zinc thioaluminate (ZnAl₂S₄) (I-42m) / PET-OMAD / thermal pressure coefficient at 300 K from a machine-learning potential: 1.78 MPa/K
NaZnAs (Pca21) / DFT (r2SCAN) / crystal density: 3.98 g/cm3 / energy relative to the most stable decomposition products: 76 meV atom⁻¹ / E_coh: 2.27 eV atom⁻¹